Compound	Symmetry	Case	Method	Remark	Result
CaZn₃O₄	No. 8	aluminum-on-zinc substitution, 2a site at (0.5, 0, 0.49)	r2SCAN with HSE06 band edges	-	(1+/0) charge transition level above the VBM 2.98 eV; (1+/0) charge transition level below the CBM 0.04 eV
NaYRuH₆	No. 216	magnesium-on-sodium substitution	HSE06	-	(1+/0) charge transition level above the VBM 3.88 eV; (1+/0) charge transition level below the CBM 0.07 eV
Hf₃O₃N₂	No. 63	vacant oxygen site, 8f site, fractional coordinates 0, 0.04, 0.12	HSE06	further charges may be stable	(2+/1+) charge transition level above the VBM 2.29 eV; (2+/1+) charge transition level below the CBM 2.29 eV; (1+/0) charge transition level above the VBM 2.88 eV; (1+/0) charge transition level below the CBM 1.70 eV; (0/1-) charge transition level above the VBM 4.35 eV; (0/1-) charge transition level below the CBM 0.23 eV
In2GaF5	C2/c	Sn on Ga's site	HSE06	-	(1+/1-) charge transition level above the VBM 1.43 eV; (1+/1-) charge transition level below the CBM 1.48 eV